We ran transition-state theory on HSE06-D3(BJ)//r²SCAN+rVV10 on the reaction C4H10O3P* + H2O → BuPO3H2 + OH* at a full inhibitor layer of butylphosphonic acid (bound by BuPO3H2 + OH* → PC4H10O3* + H2O; 3.4 per nm²) on amorphous TiO2 with 4.1×10¹⁴ OH/cm² (in-plane cell area 1.46 nm², pressure of the gas 10 Pa) (remark: r2SCAN+rVV10 missed its lab check on layers' densities and losses; an unconfirmed saddle; one patch of a glass that a learned potential made; the products lie above the transition state; the saddle covers only an earlier part of the step; the saddle covers only part of the step; the top comes before the co-reactant splits; with estimated vibrations) and found that its Ea(from adsorbed state, 250 °C) in the Arrhenius rate law is 0.81 eV, its log10 of the first-order rate constant for reaction of the adsorbed species, in s⁻¹, at 250 °C is 6.9 and its log10 of the reaction probability at 250 °C is -15.1.

We ran HSE06 on the Al–H complex (Al_Hf–H_i) in monoclinic HfO2 (charge -1, spin 1/2, about C1 symmetry, nucleus: Hf with 7 O at 2.06 to 2.28 Å, 3.27 Å from the atom with the most spin) (remark: this charge is never the stable one) and found that its atomic spin population (Voronoi partitioning) is 0.098 electrons, its p contribution to the site's PAW-sphere spin magnetisation is 0.001 electrons and its d contribution to the site's PAW-sphere spin magnetisation is 0.080 electrons.

We ran PBEsol on the band of the scissor of CH2 bonded to C and N (mixed with the umbrella of CH3 bonded to N; the lower in wavenumber of 2 such; one mode per cell) at the reacting site after the step Hf(NEtMe)4 → Hf(NEtMe)3* + NEtMe* on bare β-Si3N4(0001) (1.5 nm² cell) (remark: not checked against measurements; the product may have lower forms) and found that its IR intensity per cell with the field normal to the surface is 0.3 km/mol.

We ran rev-vdW-DF2//r²SCAN+rVV10 on the reaction SiH3* → SiH2* + H* (decomposition of an adsorbed fragment; the group's H moves to a surface Si atom that is three or more bonds from its site, and its Si atom bonds to a surface Ge atom that is two bonds from its site) at the two atoms of one dimer (Si-SiH3 and Si-H) on otherwise clean Si(001) 2×1 surface with one Ge atom in the nearest equivalent outermost-layer site not bonded to the site (surface supercell of 2.36 nm²) (remark: r2SCAN+rVV10 missed its lab check on barriers; a spin crossing wasn't calculated; a structure isn't fully relaxed) and found that its activation energy Ea is 1.03 eV and its reverse barrier is 1.08 eV.

We ran PBEsol + Boltzmann transport with a constant mean free path on CoTe2 in P-3m1 (r2SCAN structure) (remark: the same calculation in r2SCAN missed its lab check; without dispersion, so weakly bound layers or chains may lie too far apart; so anisotropic that a polycrystal's value can lie far from the mean) and found that its nH(295 K) from the magnitude of the mean Hall coefficient is 2.15 ×10²² cm⁻³ and its μH/λ at 295 K (mean free path λ in nm) is 1.88 cm²/(V s).

We ran r²SCAN with half a core hole on an O atom (neighbours Ga at 1.83 Å (which has 4 O), Zn at 2.00 Å (4 O), In at 2.08 Å (5 O)) in low-density a-InGaZnO4 model with ρ = 4.75 g·cm⁻³ (defect-free, melt-quenched sample 1, broadened by 1 eV, energy scale aligned to the experimental peak of ZnO) (remark: such values missed their lab check; a learned potential made the glass) and found that its leading-edge position of the O K-edge XAS at σ_abs = 0.25 Mb is 531.14 eV, its centroid energy of the O K-edge absorption spectrum between 528 and 548 eV is 538.96 eV, its X-ray absorption peak energy Ep (O K edge, 1st of 3 peaks) is 535.9 eV, its O K-edge absorption peak energy (2nd of 3 peaks) is 540.5 eV and its position of the 3rd of 3 oxygen K-edge X-ray absorption peaks is 546.2 eV.

When an O atom (bonded to 2 In, 1 Ga and 1 Zn; 3.53 Å from the defect) at interstitial H (charge -1; as a hydroxyl; nearest metals In at 2.5 Å, In at 2.6 Å, In at 2.7 Å, Zn at 2.8 Å and In at 2.8 Å) in In-Ga-Zn oxide (amorphous, 3:1:1 metal atomic ratio) is calculated with HSE06 on r²SCAN geometries (remark: such values missed their lab check; a learned potential made the glass; metals trap two of the electrons, and in HSE06 such forms are almost never as stable as charge +1; includes a lasting rearrangement of the glass), the ¹⁷O NMR quadrupolar coupling parameter C_Q is 2.47 MHz.

When the reaction Al(CH3CH(CH2)CH3)(Cp)* → Al(Cp)* + CH3CH(CH2)CH3* on Al-terminated RuAl(100) is calculated with harmonic transition-state theory on rev-vdW-DF2 (remark: this method missed its lab check on barriers; the saddle has no imaginary mode on a rigid slab), the 200 °C forward rate constant, log10(k/s⁻¹) is 5.3, the 300 °C forward rate constant, log10(k/s⁻¹) is 6.8, the 400 °C forward rate constant, log10(k/s⁻¹) is 7.8 and the log10 of the reverse reaction rate per site in s⁻¹ at unit coverages and 300 °C is 8.8.

When the loss of H⁺ from [CrCl4(H2O)2]⁻ to give [CrCl4(OH)(H2O)]²⁻ in aqueous solution is calculated with r²SCAN-D4/SMD//B3LYP-D4 with no outer waters and a literature proton hydration energy (remark: the same calculation in ωB97M-V/SMD missed its lab check; the method's mean absolute error on like measurements is 4.0 log units), the −log Ka at 25 °C is 9.9.

When a H substitutional on Sb (H_Sb) in cubic AlSb (optimal growth conditions for doping, H at -0.71 eV and Sb at -0.48 eV on a chemical-potential scale where the pure elements are 0) is calculated with r²SCAN+rVV10 with HSE06 band edges (remark: not checked against measurements), the defect formation energy ΔHD,q (q = +2, EF = EV) is 2.66 eV, the defect formation energy ΔHD,q (q = +1, EF = EV) is 3.29 eV, the defect formation energy ΔHD,q (q = 0, EF = EV) is 3.57 eV, the defect formation energy ΔHD,q (q = -1, EF = EV) is 4.54 eV, the defect formation energy ΔHD,q (q = -2, EF = EV) is 5.56 eV and the midgap formation energy is 3.57 eV.

When the appearance of Cl⁺ from gaseous GeClI2 under electron impact (co-products: GeI2 + 2 e⁻) is calculated with B2GP-PLYP-D3(BJ)//ωB97X-D3(BJ) (remark: not checked against measurements), the thermochemical threshold at 0 K is 15.07 eV.

When loss of one O atom from adsorbed MoOI to the surface, forming MoI* and O*, on Si-terminated MoSi2(112) in the tetragonal phase is calculated with rev-vdW-DF2, the breaking Mo-O bond distance at the TS is 2.26 Å, the imaginary frequency of the transition state (magnitude, rigid slab) is 102 cm^-1, the net adsorbate charge at the transition state from Bader analysis is -1.25 e and the ΔZPE‡ (forward) is -0.02 eV.

We ran PBEsol + Kubo-Greenwood on amorphous ScSi (melt-quenched, atoms at rest) (remark: the same calculation in r2SCAN missed its lab check on glasses; a learned potential made the glass) and found that its zero-temperature resistivity is 224 micro-ohm cm.

When the second transition state in the aqueous cleavage of the Si-O bond of Si(CH3)2(OH)-OSiH3 (a cluster model of a low-k organosilicate) by acid hydrolysis with H3O⁺ (3 further explicit waters, etchant at 1 mol/L, associative path; at this point: Si-O breaks and H transfer) is calculated with ωB97M-V/SMD//B3LYP-D4, the Wiberg bond index of the Si–O bond to the leaving group is 0.23, the partial charge on the central Si from IAO population analysis is 1.66 e and the charge of the departing O atom in the intrinsic atomic orbital basis is -0.86 e.

We ran r²SCAN+rVV10 on HBr/Ti(0001), clean surface (molecular adsorbate, areal density 0.84 nm⁻²) (remark: the slab's magnetism is unchecked; the slab's magnetism is probably much exaggerated; at best metastable, as a reacted form is lower in r2SCAN+rVV10) and found that its change in work function on adsorption (ΔΦ) is -0.38 eV and its absolute Hirshfeld spin moment of the adsorbate is 0.23 μ_B.

We ran RPBE//r²SCAN+rVV10 on the reaction 1/2 F2(g) → F(surface) on F adsorbed on clean Si(100)-p(2×2) with tilted dimers, 5.1 atoms/nm² (cell area 1.18 nm²) (remark: r2SCAN+rVV10 missed its lab check on metals) and found that its cumulative average reaction energy up to this coverage, starting from zero is -4.38 eV and its average reaction energy from 3.4 per nm² to this coverage is -4.38 eV.